DFT results

## Y4Pd3Pt (space group No. 25)
DFT (r2SCAN) results
states at the Fermi level per eV per atom of its element (Y 4d): 0.84
states at the Fermi level per eV per atom of its element (Pd 4d): 0.11
states at the Fermi level per eV per atom of its element (Pt 5d): 0.13